Relaxed structures from a DFT study of interstitial S at the 1/2⟨110⟩ edge dislocation in Ag (Fm-3m)

They can include metastable forms and reference structures, such as a clean host or a free molecule. Learned potentials proposed many of the starting structures, and made any amorphous part.

The defect in the perfect supercell (Ag288S), relaxed in PBEsol with the first 44 atoms held:
289
Lattice="22.9323 0 0 11.4661 21.0646 0 0 0 9.93" pbc="T T T"
Ag 8.6 0 0
Ag 5.733 7.022 0
Ag 8.6 7.022 0
Ag 11.466 7.022 0
Ag 20.066 14.043 0
Ag 8.6 4.681 1.655
Ag 17.199 11.703 1.655
Ag 20.066 11.703 1.655
Ag 22.932 11.703 1.655
Ag 20.066 18.724 1.655
Ag 7.166 7.022 2.483
Ag 10.033 7.022 2.483
Ag 18.633 14.043 2.483
Ag 21.499 14.043 2.483
Ag 8.6 2.341 3.31
Ag 14.333 9.362 3.31
Ag 25.799 9.362 3.31
Ag 20.066 16.384 3.31
Ag 7.166 4.681 4.138
Ag 10.033 4.681 4.138
Ag 18.633 11.703 4.138
Ag 21.499 11.703 4.138
Ag 8.6 0 4.965
Ag 5.733 7.022 4.965
Ag 8.6 7.022 4.965
Ag 11.466 7.022 4.965
Ag 20.066 14.043 4.965
Ag 8.6 4.681 6.62
Ag 17.199 11.703 6.62
Ag 20.066 11.703 6.62
Ag 22.932 11.703 6.62
Ag 20.066 18.724 6.62
Ag 7.166 7.022 7.448
Ag 10.033 7.022 7.448
Ag 18.633 14.043 7.448
Ag 21.499 14.043 7.448
Ag 8.6 2.341 8.275
Ag 14.333 9.362 8.275
Ag 25.799 9.362 8.275
Ag 20.066 16.384 8.275
Ag 7.166 4.681 9.103
Ag 10.033 4.681 9.103
Ag 18.633 11.703 9.103
Ag 21.499 11.703 9.103
Ag 5.753 0.002 0.001
Ag 11.444 0 0
Ag 20.066 -0.001 0.012
Ag 14.332 7.022 0
Ag 25.8 7.022 -0.001
Ag 8.601 13.999 0.018
Ag 11.491 13.999 0.005
Ag 28.643 13.999 0.008
Ag 1.442 2.346 0.832
Ag 4.309 2.344 0.832
Ag 7.169 2.343 0.832
Ag 10.028 2.343 0.831
Ag 12.889 2.342 0.835
Ag 15.758 2.342 0.836
Ag 18.631 2.41 0.762
Ag 21.503 2.417 0.757
Ag 7.166 9.348 0.836
Ag 10.033 9.349 0.835
Ag 12.902 9.355 0.83
Ag 15.77 9.362 0.82
Ag 18.634 9.372 0.819
Ag 21.5 9.372 0.818
Ag 24.364 9.361 0.821
Ag 27.229 9.353 0.83
Ag 10.091 16.288 0.82
Ag 30.047 16.287 0.825
Ag 12.936 16.367 0.826
Ag 15.787 16.376 0.817
Ag 18.641 16.381 0.823
Ag 21.495 16.379 0.824
Ag 24.349 16.374 0.819
Ag 27.201 16.366 0.829
Ag 31.535 18.492 1.389
Ag 17.194 4.713 1.639
Ag 20.066 4.719 1.633
Ag 22.937 4.716 1.636
Ag 11.497 18.715 1.648
Ag 14.372 18.717 1.647
Ag 2.869 4.684 1.656
Ag 5.736 4.684 1.656
Ag 11.464 4.682 1.658
Ag 14.331 4.683 1.659
Ag 8.6 11.675 1.672
Ag 11.471 11.678 1.665
Ag 14.341 11.69 1.651
Ag 25.791 11.69 1.652
Ag 28.661 11.676 1.665
Ag 17.219 18.72 1.651
Ag 22.914 18.719 1.652
Ag 25.763 18.711 1.65
Ag 28.638 18.709 1.654
Ag 18.369 0.206 2.361
Ag 21.753 0.216 2.359
Ag 1.536 0.004 2.484
Ag 4.342 0.003 2.482
Ag 7.176 0.001 2.483
Ag 10.018 0 2.485
Ag 12.852 0.001 2.484
Ag 15.655 0.001 2.487
Ag 4.299 7.018 2.481
Ag 12.899 7.019 2.482
Ag 15.763 7.035 2.477
Ag 18.632 7.046 2.468
Ag 21.502 7.048 2.467
Ag 24.369 7.035 2.476
Ag 10.038 14.001 2.499
Ag 12.923 14.007 2.478
Ag 15.778 14.035 2.477
Ag 24.354 14.034 2.478
Ag 27.21 14.006 2.482
Ag 30.095 13.999 2.502
Ag 5.747 2.346 3.315
Ag 11.451 2.346 3.318
Ag 2.9 2.358 3.315
Ag 14.296 2.356 3.319
Ag 17.141 2.429 3.329
Ag 20.061 2.385 3.289
Ag 22.987 2.434 3.323
Ag 5.731 9.349 3.317
Ag 8.6 9.349 3.319
Ag 11.469 9.35 3.317
Ag 17.197 9.375 3.303
Ag 20.066 9.376 3.302
Ag 22.935 9.376 3.303
Ag 11.524 16.296 3.292
Ag 28.611 16.292 3.298
Ag 31.536 16.342 3.33
Ag 14.37 16.369 3.301
Ag 17.215 16.379 3.303
Ag 22.919 16.378 3.305
Ag 25.766 16.367 3.305
S 31.532 19.893 3.306
Ag 4.312 4.691 4.142
Ag 12.888 4.689 4.144
Ag 15.743 4.718 4.142
Ag 18.628 4.725 4.121
Ag 21.503 4.726 4.119
Ag 24.389 4.719 4.138
Ag 12.902 11.69 4.143
Ag 15.766 11.706 4.138
Ag 24.367 11.706 4.139
Ag 27.229 11.69 4.144
Ag 13.011 18.724 4.133
Ag 15.814 18.724 4.136
Ag 18.648 18.724 4.136
Ag 21.49 18.723 4.137
Ag 24.324 18.722 4.138
Ag 27.13 18.721 4.136
Ag 7.164 11.677 4.153
Ag 10.034 11.679 4.152
Ag 10.296 18.521 4.261
Ag 29.846 18.51 4.263
Ag 20.066 7.05 4.949
Ag 0.029 0.016 4.967
Ag 2.904 0.014 4.97
Ag 5.752 0.006 4.968
Ag 11.447 0.005 4.969
Ag 14.293 0.008 4.973
Ag 17.169 0.01 4.972
Ag 14.324 7.035 4.969
Ag 17.195 7.047 4.955
Ag 22.937 7.049 4.955
Ag 25.807 7.035 4.968
Ag 8.6 14.007 4.987
Ag 11.471 14.013 4.981
Ag 14.335 14.042 4.962
Ag 17.202 14.042 4.962
Ag 22.93 14.041 4.964
Ag 25.797 14.041 4.964
Ag 28.66 14.009 4.984
Ag 20.063 0.228 5.226
Ag 7.171 2.345 5.797
Ag 10.025 2.344 5.797
Ag 12.878 2.349 5.803
Ag 1.465 2.359 5.791
Ag 4.317 2.351 5.801
Ag 15.73 2.358 5.794
Ag 18.576 2.435 5.799
Ag 21.55 2.436 5.795
Ag 7.166 9.353 5.802
Ag 10.031 9.353 5.801
Ag 12.896 9.363 5.8
Ag 15.764 9.369 5.79
Ag 18.633 9.376 5.785
Ag 21.5 9.376 5.784
Ag 24.369 9.371 5.791
Ag 27.234 9.364 5.798
Ag 12.909 16.383 5.784
Ag 15.777 16.383 5.785
Ag 18.638 16.381 5.789
Ag 21.497 16.381 5.789
Ag 24.357 16.381 5.788
Ag 27.223 16.379 5.788
Ag 10.036 16.315 5.859
Ag 30.095 16.308 5.863
Ag 2.88 4.691 6.626
Ag 5.741 4.686 6.623
Ag 11.458 4.686 6.625
Ag 14.317 4.69 6.629
Ag 17.175 4.725 6.615
Ag 20.065 4.725 6.603
Ag 22.954 4.724 6.612
Ag 8.599 11.686 6.638
Ag 11.465 11.691 6.634
Ag 14.334 11.703 6.62
Ag 25.797 11.703 6.621
Ag 28.665 11.689 6.634
Ag 14.381 18.724 6.626
Ag 17.222 18.724 6.62
Ag 22.913 18.722 6.619
Ag 25.757 18.723 6.628
Ag 31.532 18.724 6.608
Ag 11.543 18.725 6.67
Ag 28.592 18.723 6.67
Ag 1.479 0.013 7.432
Ag 4.328 0.007 7.448
Ag 7.175 0.003 7.449
Ag 10.022 0.003 7.449
Ag 15.718 0.008 7.436
Ag 4.305 7.023 7.449
Ag 15.758 7.035 7.446
Ag 18.63 7.049 7.433
Ag 24.373 7.035 7.446
Ag 21.501 7.05 7.431
Ag 12.907 14.036 7.445
Ag 15.773 14.041 7.441
Ag 24.36 14.039 7.442
Ag 27.224 14.034 7.446
Ag 12.869 0.004 7.45
Ag 18.583 0.013 7.504
Ag 21.548 0.013 7.5
Ag 12.894 7.023 7.45
Ag 10.034 14.017 7.484
Ag 30.098 14.013 7.485
Ag 20.063 2.348 8.232
Ag 2.882 2.347 8.282
Ag 5.741 2.347 8.282
Ag 11.456 2.344 8.283
Ag 14.316 2.346 8.284
Ag 17.167 2.367 8.263
Ag 22.961 2.37 8.258
Ag 8.6 9.35 8.283
Ag 5.733 9.353 8.282
Ag 11.467 9.353 8.282
Ag 17.198 9.372 8.268
Ag 20.065 9.375 8.268
Ag 22.933 9.372 8.268
Ag 11.499 16.357 8.287
Ag 14.351 16.378 8.266
Ag 17.21 16.38 8.267
Ag 22.925 16.378 8.268
Ag 25.784 16.377 8.268
Ag 28.636 16.354 8.292
Ag 31.535 16.377 8.319
Ag 30.049 18.711 9.048
Ag 33.016 18.711 9.045
Ag 4.306 4.686 9.108
Ag 12.893 4.684 9.109
Ag 15.759 4.689 9.105
Ag 18.632 4.708 9.066
Ag 21.5 4.712 9.065
Ag 24.373 4.691 9.104
Ag 7.165 11.674 9.119
Ag 10.036 11.675 9.117
Ag 12.908 11.689 9.103
Ag 15.771 11.702 9.1
Ag 24.361 11.701 9.101
Ag 27.225 11.689 9.104
Ag 12.948 18.716 9.115
Ag 15.797 18.721 9.1
Ag 18.644 18.722 9.101
Ag 21.491 18.722 9.101
Ag 24.338 18.718 9.102
Ag 27.187 18.712 9.118
Ag 0.073 0.002 9.88
Ag 2.909 0.002 9.923
Ag 14.286 0 9.924
Ag 17.124 -0.001 9.88
Ag 17.2 7.034 9.916
Ag 20.067 7.039 9.912
Ag 22.933 7.036 9.916
Ag 14.349 14.035 9.921
Ag 17.207 14.039 9.925
Ag 22.925 14.039 9.928
Ag 25.785 14.034 9.924
